A neutral Mg vacancy in MgSb2O4 (P42/mbc) (Mg-rich) was studied in r²SCAN (remark: ends as Sb on Mg's site beside a vacancy of Sb), where its variation of the total magnetic moment equals 0.0 μB. Within r²SCAN+rVV10, a neutral Al-site vacancy (V_Al) in CuAu-ordered AlAs₂In (P4̄m2, #115) (Al-rich) (remark: ends as As on Al's site beside a vacancy of As) is found to have a variation of the total magnetic moment of 1 μB. Within r²SCAN, a neutral Sn-site vacancy (V_Sn) in hexagonal CuLaSn (P6₃/mmc, #194) (Sn-rich) (remark: ends as Cu on Sn's site beside a vacancy of Cu) is found to have a variation of the total magnetic moment of 0.0 μB. A neutral Sc-site vacancy (V_Sc) in tetragonal B₂Rh₅Sc₂Ti (P4/mbm, #127) (Sc-rich) was studied in r²SCAN (remark: ends as Ti on Sc's site beside a vacancy of Ti), where its variation of the total magnetic moment equals 0.0 μB. A neutral Si vacancy in Co3Si (P63/mmc) (Si-rich) was studied in r²SCAN (remark: ends as Co on Si's site, 4.3 Å from a vacancy of Co), where its variation of the total magnetic moment equals 2.9 μB. Within r²SCAN, a neutral Pd-site vacancy (V_Pd) in tetragonal PdSi₃Sr (I4mm, #107) (Pd-rich) (remark: ends as Si on Pd's site beside a vacancy of Si) is found to have a variation of the total magnetic moment of 0.0 μB. Within r²SCAN, a neutral Ta-site vacancy (V_Ta) in orthorhombic Pt₂Ta (Cmcm, #63) (Ta-rich) (remark: ends as Pt on Ta's site beside a vacancy of Pt) is found to have a variation of the total magnetic moment of 0.0 μB. Within r²SCAN, a neutral Si-site vacancy (V_Si) in hexagonal CaNi₂Si (P6₃/mmc, #194) (Si-rich) (remark: ends as Ni on Si's site, 4.6 Å from a vacancy of Ni) is found to have a variation of the total magnetic moment of 0.0 μB. A neutral Nb-site vacancy (V_Nb) in cubic Fe₂NNb₄ (Fd3̄m, #227) (site 16c at 0 0 0, Nb-rich) was studied in r²SCAN (remark: ends as Fe on Nb's site, 4.2 Å from a vacancy of Fe), where its variation of the total magnetic moment equals -1.8 μB. A neutral Sb-site vacancy (V_Sb) in FeNbSb half-Heusler (Sb-rich) was studied in r²SCAN (remark: ends as Nb on Sb's site beside a vacancy of Nb), where its variation of the total magnetic moment equals 1 μB. Within r²SCAN, a neutral C-site vacancy (V_C) in trigonal AlCNSi (P3m1, #156) (C-rich) is found to have a variation of the total magnetic moment of 0.0 μB. Within r²SCAN, a neutral Mg vacancy in MgNi4Cu (F-43m) (Mg-rich) (remark: ends as another defect, in which one Ni atom has moved into the empty site) is found to have a variation of the total magnetic moment of 2.4 μB. A neutral Ga vacancy in Fe6GaSi (P4/mmm) (Ga-rich) was studied in r²SCAN (remark: ends as Fe on Ga's site, 4.5 Å from a vacancy of Fe), where its variation of the total magnetic moment equals 1.3 μB. Within r²SCAN, a neutral W-site vacancy (V_W) in hexagonal Ru₇W (P6̄m2, #187) (W-rich) (remark: ends as Ru on W's site beside a vacancy of Ru) is found to have a variation of the total magnetic moment of 0.0 μB.